crystal & system & theory & remark & net Hf growth per cycle (100 °C) [atoms/nm²] & net Si growth per cycle (100 °C) [atoms/nm²] & net Hf growth per cycle (200 °C) [atoms/nm²] & net Si growth per cycle (200 °C) [atoms/nm²] \\
\hline
thermal ALD of HfSi on Si-terminated HfSi(210) (axes b < c < a) from Hf(N(CH3)2)4, then SiH2I2 & doses: 10 Pa for 2 s then 100 Pa for 10 s, with 5 s purges & a mean-field microkinetic model on optB88-vdW//rev-vdW-DF2 (worse than guessing on published processes) & this model missed its lab check; growth from the precursor alone may be false; the model has no sink for the precursor's carbon, so any that stays limits growth; some by-products' volatility is assumed; saturation is unsure, as dense layers rebuild the surface; no growth of HfSi, with solid C favoured; that may be false, as this functional puts deposition too far uphill & 0.00 & 0.00 & 0.00 & 0.0061 \\